First-principles data

Within PBE, TiV2NbO8 (space group #12) (-0.5% (010) biaxial strain) is found to have a net magnetic moment of 0.2 μB/atom.